Formula & Symmetry & Functional & Energy of formation [eV/atom] & expt. \\
\hline
CaTiCl$_6$ & No. 150 & r²SCAN+U+rVV10 & -2.07 & - \\
orthorhombic CaTiO$_3$ & No. 62 & r²SCANh & -3.47 & formation enthalpy = -1658.5 kJ/mol (perovskite, 298 K) \\
LiBiSiS4 & P4/nbm & r²SCAN+rVV10 & -0.79 & - \\
KNaV$_2$W$_2$O$_{12}$ & No. 7 & r2SCAN meta-GGA & -2.41 & - \\